Simulation summary

Compound; System; Theory; Remark; Result
non-crystalline Ga-Zn oxide of metal composition Ga:Zn = 1:5; "O atom (bonded to 1 Ga and 3 Zn; 3.11 Å from the defect) at interstitial H (charge -1; as a hydroxyl; nearest metals Zn at 2.4 Å, Zn at 2.5 Å, Zn at 2.5 Å, Zn at 2.8 Å and Zn at 3.1 Å)"; r2SCAN; "such values missed their lab check; a learned potential made the glass; it may ionize in a larger cell; metals trap two of the electrons, and in HSE06 such forms are almost never as stable as charge +1; the sign means little, as η is near 1"; "¹⁷O quadrupolar coupling constant C_Q 1.70 MHz; η (EFG) 0.96"
non-crystalline Ga-Zn oxide of metal composition Ga:Zn = 1:1; "O atom (bonded to 1 Ga and 2 Zn; 3.86 Å from the defect) at an O vacancy holding two H (charge +2; as one H on metal and a hydroxyl; the missing O was bonded to 2 Ga and 1 Zn; nearest metals Zn at 1.7 Å, Ga at 1.8 Å, Ga at 3.0 Å, Ga at 3.1 Å and Ga at 3.6 Å)"; HSE06 on r2SCAN geometries; "such values missed their lab check; a learned potential made the glass; includes a lasting rearrangement of the glass"; ¹⁷O quadrupolar coupling constant C_Q 5.41 MHz
amorphous Ga-Zn oxide (Ga:Zn = 5:1); "O atom (bonded to 3 Ga and 1 Zn; 3.53 Å from the defect) at an O vacancy (charge +2; the missing O was bonded to 2 Ga and 2 Zn; nearest metals Ga at 2.2 Å, Ga at 2.4 Å, Zn at 2.5 Å, Zn at 2.8 Å and Ga at 3.4 Å)"; HSE06 on r2SCAN geometries; "such values missed their lab check; a learned potential made the glass"; ¹⁷O quadrupolar coupling constant C_Q 2.42 MHz
amorphous In2O3 (a-In2O3); "O atom (of a hydroxyl; neighbours In at 2.15 Å (which has 6 O), In at 2.20 Å (6 O), In at 2.29 Å (6 O); H at 0.978 Å; 0.98 Å from the defect) at interstitial H (charge -1; as a hydroxyl; nearest metals In at 2.6 Å, In at 2.7 Å, In at 2.7 Å, In at 2.7 Å and In at 2.9 Å)"; HSE06 on r2SCAN geometries; "such values missed their lab check; a learned potential made the glass; it may ionize in a larger cell; metals trap two of the electrons, and in HSE06 such forms are almost never as stable as charge +1"; "¹⁷O quadrupolar coupling constant C_Q -6.29 MHz; η (EFG) 0.20"
In-Ga-Zn oxide (amorphous, 3:2:1 metal atomic ratio); "O atom (bonded to 2 In and 1 Ga; 2.74 Å from the defect) at interstitial H (charge -1; as a hydroxyl; nearest metals Ga at 2.4 Å, Ga at 2.5 Å, In at 2.6 Å, In at 2.9 Å and Ga at 3.3 Å)"; LAK on r2SCAN geometries; "such values missed their lab check; a learned potential made the glass; metals trap two of the electrons, and in HSE06 such forms are almost never as stable as charge +1"; ¹⁷O quadrupolar coupling constant C_Q 5.03 MHz
amorphous In-Ga-Zn oxide (In:Ga:Zn = 1:4:1); "O atom (bonded to 1 Ga and 2 Zn; 2.89 Å from the defect) at an O vacancy holding two H (charge 0; as two H on metals; the missing O was bonded to 3 Ga; nearest metals Ga at 2.1 Å, Ga at 2.3 Å, Ga at 2.9 Å, Zn at 3.0 Å and Ga at 3.2 Å)"; r2SCAN; "such values missed their lab check; a learned potential made the glass; includes a lasting rearrangement of the glass"; "¹⁷O quadrupolar coupling constant C_Q 4.90 MHz; η (EFG) 0.72"
non-crystalline In-Zn oxide of metal composition In:Zn = 2:1; O atom (bonded to 3 In and 1 Zn at 2.09 to 2.38 Å), pristine structure from quench run 7; LAK on r2SCAN geometries; "such values missed their lab check; a learned potential made the glass"; ¹⁷O quadrupolar coupling constant C_Q 3.59 MHz
non-crystalline Ga-Zn oxide of metal composition Ga:Zn = 2:1; "O atom (bonded to 3 Ga; 3.72 Å from the defect) at interstitial H (charge -1; as a hydroxyl; nearest metals Ga at 2.5 Å, Zn at 2.5 Å, Ga at 2.5 Å, Ga at 2.7 Å and Ga at 2.8 Å)"; r2SCAN; "such values missed their lab check; a learned potential made the glass; metals trap two of the electrons"; "¹⁷O quadrupolar coupling constant C_Q 6.16 MHz; η (EFG) 0.29"
non-crystalline In-Ga oxide of metal composition In:Ga = 2:1; "O atom (bonded to 1 In and 2 Ga; 3.68 Å from the defect) at interstitial H (charge -1; as a hydroxyl; nearest metals In at 2.8 Å, In at 2.8 Å, In at 3.0 Å, In at 3.0 Å and In at 3.2 Å)"; r2SCAN; "such values missed their lab check; a learned potential made the glass; metals trap two of the electrons, and in HSE06 such forms are almost never as stable as charge +1; includes a lasting rearrangement of the glass"; "¹⁷O quadrupolar coupling constant C_Q 5.85 MHz; η (EFG) 0.48"
In-Ga-Zn oxide (amorphous, 2:1:3 metal atomic ratio); "O atom (of a hydroxyl; neighbours Zn at 2.00 Å (which has 4 O), Zn at 2.04 Å (4 O), In at 2.46 Å (6 O); H at 0.995 Å; 1.0 Å from the defect) at interstitial H (charge +1; as a hydroxyl; nearest metals Zn at 2.5 Å, Zn at 2.5 Å, Zn at 2.6 Å, In at 2.7 Å and In at 3.2 Å)"; LAK on r2SCAN geometries; "such values missed their lab check; a learned potential made the glass; includes a lasting rearrangement of the glass"; "¹⁷O quadrupolar coupling constant C_Q -4.63 MHz; η (EFG) 0.15"
In-Ga-Zn oxide (amorphous, 1:1:2 metal atomic ratio); "O atom (bonded to 3 In and 1 Ga; 3.63 Å from the defect) at interstitial H (charge +1; as a hydroxyl; nearest metals Ga at 2.5 Å, In at 2.7 Å, Zn at 2.7 Å, Zn at 2.7 Å and Zn at 2.9 Å)"; LAK on r2SCAN geometries; "such values missed their lab check; a learned potential made the glass"; ¹⁷O quadrupolar coupling constant C_Q -2.55 MHz
non-crystalline In-Ga oxide of metal composition In:Ga = 1:2; O atom (bonded to 2 Ga at 1.79 to 1.83 Å), pristine structure from quench run 6; LAK on r2SCAN geometries; "such values missed their lab check; a learned potential made the glass"; ¹⁷O quadrupolar coupling constant C_Q 5.27 MHz
amorphous In-Ga oxide (In:Ga = 3:1); O atom (bonded to 2 In and 1 Ga at 1.82 to 2.14 Å), defect-free, quenched sample 8; LAK on r2SCAN geometries; "such values missed their lab check; a learned potential made the glass"; ¹⁷O quadrupolar coupling constant C_Q 5.25 MHz
amorphous InGaZnO4 (a-InGaZnO4); "O atom (bonded to 1 In, 2 Ga and 1 Zn; 3.58 Å from the defect) at an O vacancy (charge +2; the missing O was bonded to 2 Ga and 1 Zn; nearest metals Zn at 2.1 Å, Ga at 2.4 Å, Zn at 2.9 Å, Ga at 2.9 Å and In at 3.1 Å)"; LAK on r2SCAN geometries; "such values missed their lab check; a learned potential made the glass"; ¹⁷O quadrupolar coupling constant C_Q -1.94 MHz
In-Ga-Zn oxide (amorphous, 1:2:1 metal atomic ratio); "O atom (bonded to 1 In and 3 Ga; 3.15 Å from the defect) at interstitial H (charge +1; as a hydroxyl; nearest metals Ga at 2.3 Å, In at 2.6 Å, Ga at 2.8 Å, Ga at 2.8 Å and Ga at 2.9 Å)"; r2SCAN; "such values missed their lab check; a learned potential made the glass"; "¹⁷O quadrupolar coupling constant C_Q 2.41 MHz; η (EFG) 0.45"
In-Ga-Zn oxide (amorphous, 2:1:2 metal atomic ratio); O atom (bonded to 1 In and 3 Zn at 1.97 to 2.14 Å), pristine structure from quench run 6; r2SCAN with semicore states; "such values missed their lab check; a learned potential made the glass; the sign means little, as η is near 1"; ¹⁷O quadrupolar coupling constant C_Q 1.72 MHz
non-crystalline In-Zn oxide of metal composition In:Zn = 1:2; "O atom (bonded to 1 In and 3 Zn; 3.54 Å from the defect) at an O vacancy (charge +2; the missing O was bonded to 4 Zn; nearest metals Zn at 2.0 Å, Zn at 2.1 Å, Zn at 2.3 Å, Zn at 2.5 Å and Zn at 3.5 Å)"; LAK on r2SCAN geometries; "such values missed their lab check; a learned potential made the glass; includes a lasting rearrangement of the glass"; ¹⁷O quadrupolar coupling constant C_Q -1.52 MHz
non-crystalline In-Ga oxide of metal composition In:Ga = 1:5; "O atom (bonded to 3 Ga; 3.66 Å from the defect) at interstitial H (charge -1; as a hydroxyl; nearest metals Ga at 2.4 Å, Ga at 2.5 Å, In at 2.6 Å, Ga at 3.0 Å and Ga at 3.1 Å)"; r2SCAN; "such values missed their lab check; a learned potential made the glass; metals trap two of the electrons, and in HSE06 such forms are almost never as stable as charge +1"; "¹⁷O quadrupolar coupling constant C_Q 5.45 MHz; η (EFG) 0.44"
In-Ga-Zn oxide (amorphous, 2:3:1 metal atomic ratio); "O atom (bonded to 1 In and 2 Ga; 2.73 Å from the defect) (the higher in coupling of 2 such) at an O vacancy holding two H (charge +2; as one H on metal and a hydroxyl; the missing O was bonded to 1 In, 2 Ga and 1 Zn; nearest metals Ga at 1.8 Å, Ga at 2.3 Å, In at 2.4 Å, Zn at 2.8 Å and Ga at 3.4 Å)"; LAK on r2SCAN geometries; "such values missed their lab check; a learned potential made the glass"; ¹⁷O quadrupolar coupling constant C_Q 3.87 MHz
non-crystalline In-Ga oxide of metal composition In:Ga = 1:1; "O atom (bonded to 2 In and 1 Ga; 2.86 Å from the defect) at an O vacancy (charge +2; the missing O was bonded to 2 In and 1 Ga; nearest metals In at 2.1 Å, In at 2.7 Å, Ga at 3.0 Å, Ga at 3.0 Å and Ga at 3.2 Å)"; r2SCAN; "such values missed their lab check; a learned potential made the glass; includes a lasting rearrangement of the glass"; "¹⁷O quadrupolar coupling constant C_Q 5.80 MHz; η (EFG) 0.32"
amorphous In-Ga-Zn oxide (In:Ga:Zn = 1:3:2); "O atom (bonded to 1 In and 2 Ga; 2.64 Å from the defect) at interstitial H (charge -1; as H on metal; nearest metals Zn at 1.6 Å, Ga at 1.9 Å, Ga at 2.7 Å, Zn at 2.7 Å and Zn at 3.6 Å)"; r2SCAN; "such values missed their lab check; a learned potential made the glass; usually not the lowest form at this charge"; "¹⁷O quadrupolar coupling constant C_Q 3.76 MHz; η (EFG) 0.58"
amorphous Ga2O3 (a-Ga2O3); "O atom (bonded to 3 Ga; 3.89 Å from the defect) at an O vacancy (charge 0; the missing O was bonded to 3 Ga; nearest metals Ga at 1.4 Å, Ga at 1.8 Å, Ga at 2.2 Å, Ga at 2.8 Å and Ga at 3.0 Å)"; HSE06 on r2SCAN geometries; "such values missed their lab check; a learned potential made the glass"; ¹⁷O quadrupolar coupling constant C_Q 5.41 MHz
non-crystalline In-Zn oxide of metal composition In:Zn = 5:1; "O atom (bonded to 4 In; 3.37 Å from the defect) at an O vacancy holding two H (charge 0; as two H on metals; the missing O was bonded to 3 In; nearest metals In at 2.0 Å, In at 2.1 Å, In at 2.2 Å, In at 3.3 Å and Zn at 3.3 Å)"; r2SCAN; "such values missed their lab check; a learned potential made the glass"; "¹⁷O quadrupolar coupling constant C_Q 3.12 MHz; η (EFG) 0.61"
In-Ga-Zn oxide (amorphous, 3:1:1 metal atomic ratio); "O atom (bonded to 3 In and 1 Zn; 3.53 Å from the defect) at interstitial H (charge +1; as a hydroxyl; nearest metals In at 2.5 Å, Ga at 2.6 Å, Zn at 2.6 Å, In at 2.6 Å and In at 2.7 Å)"; HSE06 on r2SCAN geometries; "such values missed their lab check; a learned potential made the glass"; ¹⁷O quadrupolar coupling constant C_Q -1.54 MHz
In-Ga-Zn oxide (amorphous, 4:1:1 metal atomic ratio); O atom (bonded to 3 In and 1 Zn at 2.02 to 2.18 Å), pristine structure from quench run 5; LAK on r2SCAN geometries; "such values missed their lab check; a learned potential made the glass"; ¹⁷O quadrupolar coupling constant C_Q -2.56 MHz
non-crystalline Ga-Zn oxide of metal composition Ga:Zn = 1:2; "O atom (bonded to 4 Zn; 3.37 Å from the defect) at an O vacancy with one H 3.9 Å away (charge -1; as H on metal; the missing O was bonded to 4 Zn; the metals nearest to the vacant site are Zn at 1.6 Å, Zn at 1.8 Å, Zn at 1.9 Å, Zn at 2.1 Å and Zn at 2.9 Å)"; LAK on r2SCAN geometries; "such values missed their lab check; a learned potential made the glass; it may ionize in a larger cell; metals trap two of the electrons, and in HSE06 such forms are almost never as stable as charge +1"; ¹⁷O quadrupolar coupling constant C_Q -2.44 MHz